DFT results

r2SCAN ΔSCF on r2SCAN+rVV10 geometries gives a C atom (in a molecule with no bond to the surface; bonded to 2 H, O and C; one of 3 alike) of intact adsorbed Sb(OEt)3 on α-cristobalite SiO2(101) with 4.9 single silanols per nm² (coverage 0.61 per nm²) (remark: its lab check passed, but had no case like this; less sure, as electrons probably drifted into a level that the hole pulls down) a core-level C 1s binding energy (from the vacuum level of the adsorbate-free surface, calibrated to one measured line) of 291.89 eV.

HSE06 ΔSCF on r2SCAN+rVV10 geometries gives a C atom (bonded to 3 H and C; one of 6 alike) of intact adsorbed W(NtBu)2(NMe2)2 on hydroxylated monoclinic HfO2(-111) surface (2.3 terminal OH/nm², 2.3 bridging OH/nm²) (adsorbed at an areal density of 0.57/nm²) (remark: its lab check passed, but had no case like this; at best metastable, as a reacted form is lower) a core-level C 1s binding energy (from the vacuum level of the adsorbate-free surface, calibrated to one measured line) of 289.99 eV.

PBEsol ΔSCF on r2SCAN+rVV10 geometries gives a C atom (bonded to H, 2 C and Ru, and to Zr of the surface) of intact adsorbed Ru(EtCp)2 on hydroxylated m-ZrO2(-111) at a bridging OH coverage of 4.5 nm⁻² (adsorbed at an areal density of 0.75/nm²) (remark: its lab check passed, but had no case like this) a core-level C 1s binding energy (from the vacuum level of the adsorbate-free surface, calibrated to one measured line) of 289.27 eV.

HSE06 ΔSCF on r2SCAN+rVV10 geometries gives a C atom (in C2H5Al; bonded to 2 H, C and Al) of the adsorbed product of the step O-H* + O-AlEt2* → (O)2AlEt* + C2H6 (earlier: AlEt3 monomer binds at O-H and loses Et as C2H6) on amorphous InGaZnO4 with a surface OH density of 6.9 nm⁻² (adsorbed at an areal density of 0.86/nm²) (remark: its lab check passed, but had no case like this; one small patch, and a learned potential made the glass; the surface is metastable, as it has a lower form; the product may have lower forms) a core-level C 1s binding energy (from the vacuum level of the adsorbate-free surface, calibrated to one measured line) of 287.79 eV.